| crystal | symmetry | functional | average volume per atom [Å3/atom] |
|---|---|---|---|
| TiIrO4 | P-421m, no. 113 | DFT (r2SCAN) | 10.6 |
| Si2H6Cl5SeTa | Cmc21, no. 36 | r2SCAN+D3(BJ) | 19.8 |